Calculated properties

the gas-phase dissociative ionization e⁻ + HCN → CN + H⁺ + 2 e⁻, parent molecule: hydrogen cyanide by r2SCAN-D4//ωB97X-D3(BJ) → thermodynamic energy threshold E_thr at 0 K 18.91 eV
zincblende Si0.5Ge0.5, P incorporated on the Si sublattice, ordered phase of the alloy, minimum-energy defect configuration at each q by HSE06 (remark: the same atoms are lower as another defect; not checked against measurements) → formation enthalpy change ΔHf of the defect (q = +1, EF = E_VBM) at -1.5% hydrostatic volumetric strain -8 meV, formation enthalpy change ΔHf of the defect (q = +1, EF = E_VBM) at +1.5% hydrostatic volumetric strain 8 meV, E_form(ε_biax = -2%) − E_form(ε_biax = 0), (001) plane, q = +1, EF = EV 82 meV, E_form(ε_biax = +2%) − E_form(ε_biax = 0), (001) plane, q = +1, EF = EV 183 meV, ΔEf (q = +1, EF = E_VBM) at -1% strain under uniaxial stress along [110] 68 meV, ΔEf (q = +1, EF = E_VBM) at +1% strain under uniaxial stress along [110] 44 meV
a free-standing (110) film of 6 cation layers cut from tetragonal (P42/nmc) Hf0.5Zr0.5O2, indexed on a 3.6 × 3.6 × 5.2 Å cell, Hf and Zr in alternate planes, with 1 × (O replaced by 2 F) on each face per 26 Å² cell by HSE06 on r2SCAN+rVV10 geometries (remark: not checked against measurements; it may have no barrier to the lower form; only metastable) → surface energy (mean of both faces, relative to the crystal and free HF and H2O at 0 K) 0.26 J/m^2, E − E_ref (ref.: bulk monoclinic P21/c with isolated HF and H2O at 0 K) 195.5 meV per cation, reaction energy ΔEr of the pristine film with HF, releasing H2O, per O replaced by 2 F (negative if favourable) -2.540 eV, magnitude of the vacuum-level offset between the two faces 0.07 eV, ionisation potential shift relative to the clean slab (measured from the bulk valence band maximum, averaged over the two faces) 0.47 eV
tetragonal Ti2CN (I41/amd, #141), vacancy-assisted W migration, alloy with ordered site occupancy, diffusing atom at a Ti lattice site, forming a pair with a missing Ti atom by r2SCAN (remark: this method missed its lab check) → activation energy of diffusion at a fixed vacancy concentration 4.40 eV
amorphous ternary oxide containing indium and zinc in a mole ratio of 2 to 1, O atom (bonded to 3 In and 1 Zn; 2.84 Å from the defect) at an O vacancy holding two H (charge +2; as one H on metal and a hydroxyl; the missing O was bonded to 4 In; nearest metals In at 2.1 Å, In at 2.2 Å, In at 2.7 Å, In at 3.1 Å and In at 3.5 Å) by LAK on r2SCAN geometries (remark: such values missed their lab check; a learned potential made the glass; the sign means little, as η is near 1) → ¹⁷O NMR quadrupolar coupling parameter C_Q -3.29 MHz
Si2Cl6 on bare C-type (bixbyite) Y2O3(111), adsorbed without dissociation, 0.52/nm² by r2SCAN+rVV10 (remark: at best metastable, as a reacted form is lower in r2SCAN+rVV10) → surface distortion energy 1.59 eV, energy cost of distorting the adsorbate from its free geometry to its adsorbed geometry 3.61 eV, interaction energy between the distorted adsorbate and distorted surface -7.65 eV, adsorption energy contribution from nonlocal vdW correlation -0.61 eV
Sr-doped m-ZrO2 (P21/c), 3.12 cat% Sr, with 1.56% compensating O vacancies, in-plane lattice fixed to the polar phase's (111) plane at +2% biaxial strain, most stable orientation of this phase, one Zr31SrO63 special quasirandom structure by r2SCAN (remark: not checked against measurements) → calculated band-gap energy (counting any defect levels) 4.11 eV
single Mo adatom on Cu(111) covered by one pseudomorphic Pd layer by PBEsol (remark: not checked against measurements; a lower site may have been missed; the adatom is metastable, as it's lower once it enters or rearranges the surface; it may sink or react before it hops; the adatom is partly embedded, or the surface buckles under it; functionals disagree on its spin; the added element's arrangement is assumed) → lowest hopping diffusion barrier 0.175 eV, adatom–substrate atom exchange barrier 0.522 eV
OH-terminated a-WO3 (4.1 OH/nm²) as a model for tungsten native oxide, trimethoxy(propyl)silane adsorbed, supercell area of 1.46 nm² by transition-state theory on ωB97M-V//r2SCAN+rVV10 (remark: not checked against measurements; one patch of a glass that a learned potential made) → Arrhenius desorption activation energy of the intact molecule at 250 °C 1.15 eV, log10 k_des (k_des in s⁻¹) for desorption of the intact molecule at 150 °C 6.2, log10 k_des (k_des in s⁻¹) for desorption of the intact molecule at 250 °C 8.8, log10 k_des (k_des in s⁻¹) for desorption of the intact molecule at 350 °C 10.6, log10 k_des (k_des in s⁻¹) for desorption of the intact molecule at 450 °C 11.8
O at the asymmetric 104° grain boundary (2 -3 5)/(-1 0 -1) in MnP-type NiSi, energetically lowest configuration sampled, 3.16 solute atoms per square nanometre by r2SCAN + Landauer transport (remark: this method missed its lab check on pure metals' clean boundaries; the solute changed the boundary's structure; may depend on the cell's size; may not be converged) → excess specific resistance relative to the clean boundary 0.44 fΩ m², area-normalized resistance 2.38 fΩ m², 1 − T̄ for electrons incident from the (2 -3 5) grain (T̄ = mean transmission probability) 57.2 %, 1 − T̄ for electrons incident from the (-1 0 -1) grain (T̄ = mean transmission probability) 60.4 %, G/A (Landauer) 0.2473 ×10¹⁵ S/m²
amorphous ternary oxide containing indium and zinc in a mole ratio of 1 to 1, In atom (neighbours O at 2.03, 2.11, 2.15, 2.27, 2.44 and 2.52 Å; nearest metal Zn at 3.27 Å; 2.04 Å from the defect) at an O vacancy (charge +2; the missing O was bonded to 3 In and 2 Zn; nearest metals In at 2.0 Å, In at 2.4 Å, Zn at 2.5 Å, Zn at 2.7 Å and In at 2.7 Å) by LAK ΔSCF on r2SCAN geometries (remark: not checked against measurements; a learned potential made the glass; without the cell's charged background, about 0.2 eV higher per unit of positive charge) → core-electron binding energy shift ΔCEBE of In 3d from the In mean in the defect-free film 0.27 eV
the reaction CH2NH* → CH2N* + H* on Ni(111) by RPBE//rev-vdW-DF2 → intrinsic activation energy of the surface step, from the adsorbed reactant 0.73 eV, ETS relative to the gas-phase reactant 0.33 eV